When La on Hf's site next to La on Hf's site in HfO2 [Pca21] (charge -1, spin 1/2, about C1 symmetry, nucleus: Hf with 7 O at 2.10 to 2.15 Å, 2.13 Å from the atom with the most spin) is calculated with DD-PBE0 on HSE06 geometries (remark: this charge is never the stable one; the defect's images may have set the spin's place; the electron may be partly the host's own; the isotropic part lacks core polarization), the isotropic hyperfine coupling constant of ¹⁷⁷Hf is -14.6 MHz and the axial part (A∥ − A_iso)/2 of the ¹⁷⁷Hf hyperfine tensor is -0.46 MHz. When a complex of phosphorus incorporated on the silicon sublattice and yttrium incorporated on the hafnium sublattice in zircon-type HfSiO₄ (charge +1, spin 1/2, about Cs symmetry, nucleus: Hf with 8 O at 2.05 to 2.27 Å, 2.25 Å from the atom with the most spin) is calculated with r²SCAN on HSE06 geometries (remark: the isotropic part lacks core polarization), the isotropic hyperfine coupling constant of ¹⁷⁷Hf is -8.45 MHz and the axial part (A∥ − A_iso)/2 of the ¹⁷⁷Hf hyperfine tensor is -0.37 MHz. We ran HSE06 on Sc on Hf's site in HfZrO4 [Pc] (polar orthorhombic phase, Hf and Zr in alternate (001) planes, charge 0, spin 1/2, about C1 symmetry, nucleus: Hf with 7 O at 2.03 to 2.25 Å, 2.25 Å from the atom with the most spin) (remark: a lower, rearranged state exists; the isotropic part lacks core polarization) and found that its isotropic hyperfine coupling constant of ¹⁷⁷Hf is -15.1 MHz and its axial part (A∥ − A_iso)/2 of the ¹⁷⁷Hf hyperfine tensor is -0.70 MHz.